DFT results

r²SCAN on HSE06 geometries gives an In–Ta defect pair (In_Hf–Ta_Hf) in monoclinic hafnium oxide (charge -1, spin 1/2, about C1 symmetry, nucleus: Hf with 7 O at 2.04 to 2.24 Å, 3.41 Å from the atom with the most spin) (remark: hardly checked against measurements for such a metal; the isotropic part lacks core polarization) a ¹⁷⁷Hf isotropic hyperfine parameter a_iso of 23.0 MHz and an axial part (A∥ − A_iso)/2 of the ¹⁷⁷Hf hyperfine tensor of -0.41 MHz.